Simulation summary

crystal; symmetry; case; method; remark; result; observed
Fe2AlO4 spinel; Fd-3m; Pb replacing Al (Pb_Al), 1 of 4 replaced; GGA-PBE; doubtful: it includes the strain energy of another functional's geometry; substitutional energy 5.79 eV; -
In6PAs5; C222; neutral As vacancy defect (Vac_As) (site 3 of 3), 24-atom supercell, referenced to the pure elements; GGA-PBEsol; doubtful: it includes the strain energy of another functional's geometry; defect formation enthalpy ΔHf 2.06 eV; -
GeBiSbTe4; -; neutral Te vacancy (next to 3 Ge) in a sheet, 28-atom cell; GGA-PBE; doubtful; valence band maximum below the vacuum level 4.60 eV; -
GeBiScTe4; -; neutral Te vacancy defect (Vac_Te) (next to 3 Ge and 3 Sc) in a sheet, 28-atom simulation cell; WC; doubtful; valence band maximum below the vacuum level 5.33 eV; -
zinc-blende GaN; F-43m; neutral H interstitial, 32-atom cell, N-rich; AM05; doubtful: it includes the strain energy of another functional's geometry; defect formation enthalpy ΔHf 2.82 eV; -
CrMnTe2(11-20) slab; R3m; 6.6 Å thin film; GGA-PBE; -; "average distance from each atom to its closest neighbor 2.656 angstrom; slab thickness d between the centres of the outermost atoms 5.002 angstrom; closest atom–atom distance 2.633 angstrom"; -
δ-MoN; P63mc; O replacing N (O_N) (site 2 of 2), 12.5% O-doped; DFT-LDA; -; density of states within about 0.4 eV of the Fermi energy 0.366 states/eV per atom; -
NiCu; C2/m; -; AM05; doubtful: it includes the strain energy of another functional's geometry; ΔEf 0.05 eV atom⁻¹; -
HfTa3Se3O5; Pmm2; -; GGA-PBE; -; density of states within about 0.4 eV of the Fermi energy 0.377 states/eV per atom; -
HfZrNbN3(110) slab; I4mm; 8.9 Å thin film; GGA-PBE; -; calculated energy gap 0.00 eV; -
2H-SiC; P63mc; (10-10) surface, 5.3 Å film, hydrogen-capped; DFT-LDA; -; γ (relative to bulk and molecular H2) -0.106 J/m²; -
Nb5Se2S2; C2/m; -; PET-MAD-S 1.6 (machine-learned potential); -; ΔEf -0.92 eV atom⁻¹; -
RbAgHfTe3(010) slab; P21/m; 6.2 Å thin film; PW91; -; work function 4.09 eV; -
rhombohedral BN; -; sheet, layer count 2; PBE0@PBE; doubtful; valence band maximum below the vacuum level 6.93 eV; -
orthorhombic-I HfO2(001) slab; Pbca; 15.1 Å thin film; HSE06@PBE; -; EA 3.29 eV; HfO2 (phase not stated): electron affinity 2.7 eV
Co2GeSi(001) slab; P21; 4.5 Å thin film; GGA-PBEsol; -; work function 4.69 eV; -